Task: estimate the optB88-vdW//rev-vdW-DF2 result for the reaction Ru(dmbd)(CO)3* + O* → Ru(dmbd)(CO)2* + CO2* on Ru(0001) (dmbd: 2,3-dimethylbutadiene) (remark: this method puts whole depositions too far uphill; a ligand is bound by another atom than usual).
Answer: reaction energy with each species adsorbed separately 1.05 eV

Q: What does r2SCAN+rVV10//rev-vdW-DF2 give for the decomposition of surface-bound CCHO to surface-bound CCO and hydrogen adatom on Mo(111) (remark: not checked against measurements)?
A: The reaction energy with each species adsorbed separately is -0.35 eV.